First-principles data

With r²SCAN, we obtain for the V-Pd-Al compound VPd₉Al₂ [P4/mmm, tetragonal] a nearest neighbours (Pd–Al) of 2.70 Å, a nearest neighbours (Pd–Pd) of 2.72 Å and a nearest neighbours (V–Pd) of 2.72 Å.
With r²SCAN, we obtain for the Ag-Zn-Ga compound Ag₅ZnGa₂ [Immm, orthorhombic] a nearest neighbours (Ag–Ga) of 2.64 Å and a nearest neighbours (Ag–Zn) of 2.68 Å.
Calculations on BaPtAuSn2 [P4/nmm] with r²SCAN yield a nearest neighbours (Pt–Sn) of 2.69 Å, a nearest neighbours (Au–Sn) of 2.82 Å and a nearest neighbours (Ba–Au) of 3.60 Å.
Calculations on O4 Pr4 S3 [Amm2, orthorhombic] with r²SCAN yield a nearest neighbours (S–S) of 2.15 Å, a nearest neighbours (Pr–O) of 2.32 Å and a nearest neighbours (Pr–S) of 3.07 Å.
Calculations on Ge3 La10 Te3 [P-62m, hexagonal] with r²SCAN yield a nearest neighbours (La–Ge) of 3.14 Å, a nearest neighbours (La–La) of 3.19 Å and a nearest neighbours (La–Te) of 3.19 Å.
With r²SCAN, we obtain for zirconium carbide (Zr₃C₂) [Fddd, orthorhombic] a nearest neighbours (Zr–C) of 2.27 Å.
Calculations on the Pd-Cu-Zn compound Pd₆CuZn [P4/mmm, tetragonal] with r²SCAN yield a nearest neighbours (Pd–Cu) of 2.71 Å, a nearest neighbours (Pd–Pd) of 2.71 Å and a nearest neighbours (Pd–Zn) of 2.73 Å.
Calculations on the Zn-Ga-Al compound Zn₅Ga₂Al₄ [C2/m, monoclinic] with r²SCAN yield a nearest neighbours (Zn–Al) of 2.61 Å, a nearest neighbours (Zn–Ga) of 2.62 Å, a nearest neighbours (Zn–Zn) of 2.63 Å and a nearest neighbours (Al–Al) of 2.65 Å.
Calculations on Bi2 Ca6 N1 O1 [Fm-3m, cubic] with r²SCAN yield a nearest neighbours (Ca–N) of 2.41 Å, a nearest neighbours (Ca–O) of 2.45 Å and a nearest neighbours (Ca–Bi) of 3.44 Å.
With r²SCAN, we obtain for the Nb-Cu compound Nb₄Cu₃ [P6/mmm, hexagonal] a nearest neighbours (Nb–Nb) of 2.41 Å and a nearest neighbours (Cu–Cu) of 2.47 Å.
With r²SCAN, we obtain for Ac1 Ir1 O1 Sb1 [P4/nmm, tetragonal] a nearest neighbours (Ac–O) of 2.48 Å and a nearest neighbours (Ir–Sb) of 2.61 Å.
With r²SCAN, we obtain for Cu2 Fe1 S4 Si1 [I-42m, tetragonal] a nearest neighbours (Si–S) of 2.15 Å, a nearest neighbours (Cu–S) of 2.28 Å and a nearest neighbours (Fe–S) of 2.34 Å.